ZnGaAlS3O in P1, triclinic was studied in PBEsol+D3(BJ) (remark: doubtful: it includes the strain energy of another functional's geometry), where its energy of mixing from ZnGaAlS4 and ZnGaAlO4 in the I-4 structure equals 33.23 meV/atom. ZnGaAlSO3 in P1, triclinic was studied in PBEsol+D3(BJ) (remark: doubtful: it includes the strain energy of another functional's geometry), where its energy of mixing from ZnGaAlS4 and ZnGaAlO4 in the I-4 structure equals 11.93 meV/atom.